Calculations on CBr4 phase II (at a pressure of 6 GPa) with PET-OMAD-S+D3(BJ) (machine-learned potential) (remark: without LO-TO splitting) yield an ω_max(Γ) of 666 cm-1.

Calculations on Ru3FeSc2C2P2 in Cm (-1.6% (100) biaxial strain) with PBEsol+DMFT yield a largest lasting magnetic moment of any d shell in the paramagnetic regime of 0.179 μ_B, a largest instantaneous d-electron local moment of 1.706 μ_B and an effective mass enhancement of 1.150.

Calculations on HfCaCl6 in R-3 with SCAN+rVV10 yield a mean atomic volume of 25.8 A^3/atom.

Calculations on SnBa3O5 in P-43m with DFT-LDA (remark: doubtful: it includes the strain energy of another functional's geometry) yield a heat of formation of -2.55 eV per atom.

Calculations on rhombohedral KNbO3 in R3m (-4.5% biaxial strain in the (11-20) plane) with DD-RSH-CAM yield a theoretical bandgap energy of 4.57 eV.

With MACE-MPA-0 (machine-learned potential), we obtain for GaZnAgSe3 in Cm a mean atomic volume of 25.2 A^3/atom.

Calculations on PbTi2SnO6 in Fm-3m (at 8 GPa) with r2SCAN meta-GGA yield a mean atomic volume of 11.7 A^3/atom.

With DFT (PBEsol), we obtain for CdPd6Pt in P4/mmm a DOS within ~0.2 eV of EF of 1.593 states/eV per atom.

With mBEEF, we obtain for ordered W0.75Mo0.25N in Fmm2 a DOS within ~0.4 eV of EF of 0.509 states/eV per atom.

Calculations on C8H8OS2 in P-1 with r2SCAN+D3(BJ) yield a heat of formation of -0.16 eV per atom.

Calculations on PdCoZr2Si2 in C2/m with HSE06 hybrid DFT yield a theoretical bandgap energy of 0.00 eV.

With WC, we obtain for cubic ScF3 (uniaxial strain ∥ [110]: -3%) a theoretical Eg (direct) of 6.644 eV.